Calculated properties

Q: What does DFT (r2SCAN) give for layered perovskite Nb₂Sr₂O₇ (space group Cmc2₁)?
A: The crystal density is 5.15 g cm⁻³, the energy relative to competing phases is -9 meV/atom and the cohesive energy per atom is 6.50 eV atom⁻¹.
Experimentally, it has a density of 5.206 g/cm³ (from XRD lattice parameters).

Q: What does r²SCAN+rVV10 give for La₂PbS₄ (space group P222₁)?
A: The crystal density is 6.03 g cm⁻³, the energy relative to competing phases is 2 meV/atom and the cohesive energy per atom is 5.41 eV atom⁻¹.

Q: What does DFT (r2SCAN) give for Zr3Zn (space group I4/mmm)?
A: The crystal density is 6.85 g cm⁻³, the energy relative to competing phases is 45 meV/atom, the cohesive energy per atom is 4.75 eV atom⁻¹ and the density of states at the Fermi level is 0.53 per eV per atom.

Q: What does r²SCAN+rVV10 give for CuPO₂F₂ (space group C2/m)?
A: The crystal density is 3.19 g cm⁻³, the energy relative to competing phases is 51 meV/atom and the cohesive energy per atom is 4.58 eV atom⁻¹.